Simulation summary

- a-SiO2/mostly crystalline HfO2 interface with a 75/25 Nb/Te mixed-oxide layer: r²SCAN (remark: a learned potential made the glass) threshold shift -0.487 V, added thickness 3.437 Å, energy per cation from its crystalline oxide -0.088 eV